DFT results

Conduction electrons in LuGaO₃ (P6₃/mmc, #194) was studied in r2SCAN + SOC, where its S at carrier concentration 1e+18 cm⁻³ and T = 600 K equals -445 uV/K, its S at carrier concentration 1e+19 cm⁻³ and T = 600 K equals -252 uV/K and its S at carrier concentration 1e+20 cm⁻³ and T = 600 K equals -97 uV/K.